First-principles data

ZrO2 (polar orthorhombic Pca2₁) doped with Ga on 12.5% of the cation sublattice and charge-balanced by vacancies on 3.12% of O sites, εxx = εyy = -2% referred to the polar phase's (001) plane, this phase's own lowest-energy orientation, one SQS realization, Zr28Ga4O62 | PBEsol (remark: not checked against measurements) | shortest edge of the pseudocubic cell: 4.936 Å | middle edge of the pseudocubic cell: 5.144 Å | longest edge of the pseudocubic cell: 5.275 Å
tetragonal P42/nmc phase of HfO2 with La (12.5% of cation sites) and Si (6.25% of cation sites), charge-balanced by vacancies on 3.12% of the O sublattice, relaxed lattice parameters and positions (zero stress), one Hf26La4Si2O62 SQS, no configurational averaging | LDA (remark: not checked against measurements; the tetragonal cell is distorted, and is tetragonal only on average) | shortest edge of the pseudocubic cell: 5.075 Å | middle edge of the pseudocubic cell: 5.116 Å | longest edge of the pseudocubic cell: 5.124 Å